Simulation summary

At the PET-MAD-S 1.6 (machine-learned potential) level, Zn₂Cd₂MgSe₅ (space group R3m, No. 160) (remark: without LO-TO splitting) shows a highest-frequency Γ mode without LO–TO splitting of 322 cm⁻¹.
At the PBEsol level, ZnPtSr (space group P6₃/mmc, No. 194) (remark: doubtful) shows a mean density of states in a window of roughly ±0.2 eV centred on EF of 0.356 states/eV per atom.
According to r2SCAN, In₂Ag (space group P4/nmm, No. 129) has a mean density of states in a window of roughly ±0.2 eV centred on EF of 0.335 states/eV per atom, a Drude plasma energy ħω_p averaged over directions of 7.689 eV, an ab-plane unscreened plasma frequency of 8.161 eV, an unscreened plasma frequency along c of 6.647 eV, an orientation-averaged ρλ product of 11.40 10⁻¹⁶ Ω m² and a (ρλ)_ab of 10.32 10⁻¹⁶ Ω m².
According to AM05, Sr3Ag2Zn2P4 (space group P-3m1) has a mean atomic volume of 21.7 Å^3/atom.